With binary-encounter-Bethe (BEB) theory on G0W0 levels//ωB97X-D3(BJ), we obtain for gaseous BMe3(NHMe2) (name: (dimethylamine)trimethylboron) (remark: this method missed its lab check) a total electron-impact ionization cross section at the peak of 21.3 Å².